First-principles data

adlayer of ScCp on Sc/Si-terminated ScSi(010) (axes c < a < b), supercell area of 1.16 nm² | r2SCAN+rVV10//rev-vdW-DF2 (remark: not checked against measurements; may be too high, as it was run without spin) | E_form per adsorbate (mean, 3.4 nm⁻², reference states Sc(s), CH₄(g), H₂(g)): 4.43 eV | E_form per adsorbate (mean, 4.3 nm⁻², reference states Sc(s), CH₄(g), H₂(g)): 4.47 eV